At the r2SCAN meta-GGA level, La₃Ag₃Ga in C2/m, #12 shows a resistivity times mean free path along worst axis of 38.4 ×10⁻¹⁶ Ω m² and a spin polarisation of current of -3 %.
According to r2SCAN+rVV10, YZnInTe₃ in P2₁/m, #11 has an electron density of states mass of 0.48 m_e, an effective density of conduction states at 300 K of 8.3e+18 per cm³, a distance to the next conduction band of 0.33 eV, a hole mass of 0.41 m_e, a hole density of states mass of 0.85 m_e and an effective density of valence states at 300 K of 2e+19 per cm³.
At the r2SCAN meta-GGA level, Ag₂ZrSeS₂ in C2/m, #12 shows an energy of formation of -0.89 eV per atom.
According to r2SCAN meta-GGA, Sc₄Ru₂RhIn in R3̄m, #166 has a field gradient Vzz (Ru) of -2.82 ×10²¹ V/m², a field gradient's asymmetry (Ru) of 0.00, a quadrupole coupling size (Ru) of 31.4 MHz, a highest NQR line (Ru) of 9.41 MHz, a field gradient Vzz (Rh) of 2.81 ×10²¹ V/m² and a field gradient's asymmetry (Rh) of 0.00.
At the r2SCAN+U+rVV10 level, C₁₄H₂₈CoN₂O₁₂ in P1̄, #2 shows a gap slope with pressure of -64.0 meV/GPa, a computed gap slope with log volume of 0.98 eV, a computed least direct gap slope with log volume of 0.99 eV, a log moment slope with log volume of -0.01 and a hydrostatic bulk modulus of 15.3 GPa.
At the r2SCAN meta-GGA level, Y₃Mg₃Rh₂Zn in P6̄2m, #189 shows a reflectance (450 nm) of 61 %, a reflectance (550 nm) of 60 %, a reflectance (633 nm) of 59 % and a reflectance (650 nm) of 59 %.
According to r2SCAN meta-GGA, Mg2Pt3Al5 in Cmc21 has a nearest neighbours (Pt–Al) of 2.50 Å and a nearest neighbours (Mg–Pt) of 2.69 Å.
According to r2SCAN meta-GGA, HfCo₆Ga₆ in Immm, #71 has a plasma frequency of 1.29 eV, a rms Fermi velocity of 1.98 ×10⁵ m/s, a resistivity times mean free path of 65.0 ×10⁻¹⁶ Ω m², a lowest plasma frequency of 0.94 eV, a highest plasma frequency of 1.67 eV and a resistivity times mean free path along best axis of 39.5 ×10⁻¹⁶ Ω m².